Simulation summary

Crystal & Case & Method & Result \\
\hline
SiO$_2$ & Si knock-on, α-quartz lattice, CN = 4 (O), N$_{atoms}$ = 180, T = 0 K, angle of recoil to [11-20] ≈ 3°, to an outward bond vector = 56°, impact parameter b = 0.3 Å for Si at 4.9 Å along the recoil direction & r²SCAN molecular dynamics & maximum PKA displacement at a recoil energy of 32.6 eV 3.67 angstrom; maximum PKA displacement at a recoil energy of 35.7 eV 4.18 angstrom; maximum PKA displacement at a recoil energy of 39.1 eV 5.78 angstrom; maximum PKA displacement at a recoil energy of 42.8 eV 5.99 angstrom \\
MoS$_2$ & Mo knock-on, 2H stacking, CN = 6 (S), 150-atom cell, 0 K, cell parameters from r2SCAN+rVV10, launched in the [1 -0.71 -0.29 -0.73] direction, 24° off the nearest bond, miss distance 1.0 Å from the S atom 2.2 Å in front & r²SCAN molecular dynamics & maximum PKA displacement at a recoil energy of 6.91 eV 0.83 angstrom; maximum PKA displacement at a recoil energy of 11.9 eV 1.38 angstrom; maximum PKA displacement at a recoil energy of 17.2 eV 3.05 angstrom; maximum PKA displacement at a recoil energy of 18.8 eV 3.38 angstrom; maximum PKA displacement at a recoil energy of 20.6 eV 3.78 angstrom \\
Sb2Te3 & recoiling Te atom, tetradymite structure, bonded to 6 Sb, 140-atom cell at 0 K, at r2SCAN+rVV10's lattice, kicked about 3° off [10-10], 36° from pointing at a bonded neighbour, on a line that passes 1.9 Å from the Sb atom 2.6 Å ahead & r²SCAN molecular dynamics & maximum PKA displacement at a recoil energy of 6.91 eV 1.98 angstrom; maximum PKA displacement at a recoil energy of 9.95 eV 2.60 angstrom; maximum PKA displacement at a recoil energy of 10.9 eV 2.76 angstrom; maximum PKA displacement at a recoil energy of 11.9 eV 2.90 angstrom \\